HSE06 + spin-orbit coupling gives BiSiTe3 in P-31m, No. 162 a Sa (undoped, 300 K) of -412 uV/K, a Sa (undoped, 600 K) of -240 uV/K, a Sa (undoped, 900 K) of -153 uV/K, an intrinsic Seebeck coefficient along the c axis at 300 K of 258 uV/K, an intrinsic Seebeck coefficient along the c axis at 600 K of 212 uV/K and an intrinsic Seebeck coefficient along the c axis at 900 K of 206 uV/K. r²SCAN+rVV10 gives ZnSnSbP in Cc (at 300 K) a percentage ratio of third-order to harmonic forces under classical thermal sampling of 18, a % of heat-carrying phonon scattering from 4ph processes of 13 and a coherences' conductivity κC as a percentage of total lattice thermal conductivity of 0.00. r²SCAN+U gives NiCs3F7 in P4/mbm, No. 127 a Fröhlich polaron coupling constant for holes of 15.4 and a mean longitudinal optical phonon energy of 22 meV. r²SCAN+rVV10 gives Zr2MgK2Se6 in C2/m, No. 12 (at T = 300 K) a percentage ratio of third-order to harmonic forces under classical thermal sampling of 20, a % of heat-carrying phonon scattering from 4ph processes of 6 and a coherences' conductivity κC as a percentage of total lattice thermal conductivity of 15. r²SCAN+U gives CoBi3O7 in Ama2, No. 40 (at T = 300 K) an ω at 50% κph accumulation of 43 cm⁻¹ and an ω at 90% κph accumulation of 181 cm⁻¹. DFT-r2SCAN gives Chevrel-phase Mo6LaS8 an average volume per atom of 19 A^3/atom. r²SCAN+rVV10 and HSE06 predicts that Eu4OBr6 in P63mc (remark: signs depend on the cell's orientation) has an e15 coefficient of 0.02 C/m2, an e31 coefficient of 0.05 C/m2 and an e33 coefficient of -0.17 C/m2. PBEsol on HSE06 bands gives p-type carriers in alpha-Ga2O3 (remark: The power factor isn't converged with the carriers' mesh of wavevectors) a drift mobility μd at T = 300 K of 14 cm²/Vs, a weighted mobility μw at 300 K of 230 cm²/Vs, a diffusion coefficient D at 300 K of 0.36 cm²/s, a transport relaxation time τ at 300 K of 14 fs, an acoustic phonon contribution to resistivity (to the nearest 5%) of 5 and a 300 K effective mass for conductivity calculations of 1.8 mₑ.